Q: What does r2SCAN-D4/SMD//B3LYP-D4 with 12 explicit outer waters give for the aqueous half-reaction [Ir(NH3)5(H2O)]⁴⁺ + e⁻ ⇌ [Ir(NH3)5(H2O)]³⁺ (remark: the method's mean absolute error on like measurements is 0.30 V)?
A: The standard half-cell reduction potential versus SHE is 1.91 V.

Task: estimate the PBEsol + Landauer transport result for the Σ5(310) symmetric tilt grain boundary with tilt axis [001] in fcc silver (remark: the same calculation in r2SCAN missed its lab check).
Answer: specific resistance 0.159 fΩ m², mean electron reflectance 12.3 % and ballistic Landauer conductance per unit area 0.7699 ×10¹⁵ S/m²

Q: What does r2SCAN-D4/SMD//B3LYP-D4 with no outer waters give for the aqueous-phase association [WO(C₂O₄)(OH)₂(H₂O)] + C₂H₂O₄ ⇌ [WO₂(C₂HO₄)(C₂H₂O₄)(OH)(H₂O)] (ligand, in any protonation state: oxalate) (remark: not checked against measurements, and ωB97M-V/SMD's mean absolute error on binding constants is 8.1 log units)?
A: The base-10 logarithm of the equilibrium constant at 25 °C is -6.8.

Q: What does hybrid DFT (HSE06) give for a near-interface As vacancy at Al₂O₃ on cation-terminated In₀.₅Ga₀.₅As(001) (1.9 Å into the In0.5Ga0.5As from interface 2, the lower cation-terminated (001) face of In0.5Ga0.5As against Al2O3, at a site bonded to 2 Ga + 2 In) (remark: one site in one model; one charge is only metastable; includes a wider rearrangement of the stack; this method missed its lab check; includes rebonding)?
A: The vertical charge transition level above the In₀.₅Ga₀.₅As VBM (charge -2 → -1) is 0.56 eV, the reorganization energy in the final charge state, q = -2 → -1 is 1.12 eV and the total mass-weighted displacement, -1/-2 is 27.2 amu^½ Å.

Task: estimate the r2SCAN+rVV10 on rescaled r2SCAN geometries result for O trapped at a vacancy of C in WC [P-6m2] (O next to 6 W and 8 C) (remark: not checked against measurements).
Answer: vacancy trapping energy of interstitial oxygen neglecting zero-point energy (positive when trapping is favorable) 6.78 eV and Eb(O–vacancy) for interstitial O (positive = bound, incl. r²SCAN ZPE) 6.83 eV

Q: What does DD-PBE0 on HSE06 geometries give for a magnesium vacancy in magnesium oxide [Fm-3m, no. 225] (charge +1, spin 3/2, about C2v symmetry) (remark: HSE06, which gave the structure, may spread the hole too far)?
A: The N↑ − N↓ summed over all Mg atoms is -0.05 electrons and the N↑ − N↓ summed over all O atoms is 3.05 electrons.

Task: estimate the harmonic transition-state theory on RPBE//rev-vdW-DF2 result for the surface reaction SiCl₃N(CH₃)₂_ads → N(CH₃)₂_ads + SiCl₃_ads at the Ni/Si-terminated (111) surface of NiSi (remark: only an estimate, as no saddle converged; further bonds break past the saddle; the reactant is unbound in this method, so this means little).
Answer: log10 of the forward rate constant in s⁻¹ at 200 °C 3.7, log10 of the forward rate constant in s⁻¹ at 300 °C 5.3 and log10 of the forward rate constant in s⁻¹ at 400 °C 6.5

Task: estimate the r2SCAN-D4//ωB97X-D3(BJ) result for gaseous CH2FCH=CH2 (name: 3-fluoropropene).
Answer: adiabatic ionization energy 9.62 eV

Task: estimate the PBE0-D3(BJ)//ωB97X-D3(BJ) result for the gas-phase dissociative ionization e⁻ + Zr(iPr)Cl3 → ZrCl3⁺ + iPr + 2 e⁻ (remark: not checked against measurements).
Answer: thermochemical threshold at 0 K 10.41 eV

Task: estimate the r2SCAN+rVV10 result for t-phase ZrO₂ (P42/nmc) doped with 12.5% Nb (cation-site basis) and 6.25% N (anion-site basis) (stress-free, one quasi-random Zr28Nb4O60N4 cell).
Answer: average Born effective charge of Nb 5.99 e, average Born effective charge of Zr 5.51 e, average Born effective charge of O -2.75 e and average Born effective charge of N -3.22 e

Q: What does scalar-relativistic CCSD(T) give for the Pd–W pair (neutral atoms, isolated) (lowest electronic state found, relative to the separate atoms) (remark: not checked against measurements)?
A: The interatomic potential at 0.9 Å is 391.9 eV and the interatomic potential at 1 Å is 235.5 eV.

Task: estimate the harmonic transition-state theory on optB88-vdW//rev-vdW-DF2 result for the reaction Mo(acac)* → Mo* + acac* on Mo(111) (acac: acetylacetonate) (remark: the same calculation in rev-vdW-DF2 missed its lab check on barriers; the barrier may be too low, as DFT didn't follow the whole path; an earlier saddle may be higher; the saddle is mainly another motion than the bond's breaking).
Answer: log10 of the forward rate constant in s⁻¹ at 200 °C 4.0, log10 of the forward rate constant in s⁻¹ at 300 °C 5.6, log10 of the forward rate constant in s⁻¹ at 400 °C 6.8 and log10 kb (s⁻¹ per site, unit coverages) at 300 °C 4.3

Task: estimate the a collision-limit estimate on r2SCAN-D4//PBE0-D3(BJ) result for the gas-phase reaction Ge(OH) → Ge + OH (remark: not checked against measurements).
Answer: log10 of an upper bound on the high-pressure rate constant in s⁻¹ at 200 °C -29.6, log10 of an upper bound on the high-pressure rate constant in s⁻¹ at 300 °C -21.7 and log10 of an upper bound on the high-pressure rate constant in s⁻¹ at 400 °C -16.2

Task: estimate the G0W0 from r2SCAN + r2SCAN relaxation energies result for B on O's site in α-Ga2O3 [R-3c] (remark: the host's gap may be too narrow; not converged with the cell's size; not checked against measurements).
Answer: (1−/2−) thermodynamic transition level above the valence band edge 4.68 eV

Q: What does DFT (r2SCAN) give for an In atom (neighbours O at 2.09, 2.14, 2.20 and 2.24 Å; H at 1.82 Å; nearest metal Ga at 3.17 Å; 1.82 Å from the defect) at an O vacancy holding two H (charge +2; as one H on metal and a hydroxyl; the missing O was bonded to 3 In; nearest metals In at 1.8 Å, In at 2.5 Å, In at 2.7 Å, Zn at 3.3 Å and In at 3.5 Å) in amorphous In-Ga-Zn oxide (In:Ga:Zn = 3:1:1) (remark: such values missed their lab check, which had only other elements; a learned potential made the glass; the sign means little, as η is near 1)?
A: The ¹¹⁵In NQCC (C_Q) is -136 MHz and the quadrupole asymmetry parameter η is 0.96.

Task: estimate the harmonic transition-state theory on rev-vdW-DF2 result for the reaction cyclo[C(C(CH3)2)CH(O)CHC(CH2)CHCH]* → cyclo[C(C(CH2)(CH3))CH(O)CHC(CH2)CHCH]* + H* on Ru(0001) (remark: this method missed its lab check on barriers).
Answer: log10 of the forward rate constant in s⁻¹ at 200 °C 13.0, log10 of the forward rate constant in s⁻¹ at 300 °C 13.1, log10 of the forward rate constant in s⁻¹ at 400 °C 13.1 and log10 kb (s⁻¹ per site, unit coverages) at 300 °C 5.8